DFT results

Compound  Space group  Case  Theory  Average volume per atom [Å^3/atom]
NbTaSi2C4  P3m1, No. 156  -2.4% axial strain in the [11-20] direction  GGA-PBEsol  12.0
GaVO4 (gallium vanadate)  Cmcm, No. 63  -  GGA-PBEsol  11.5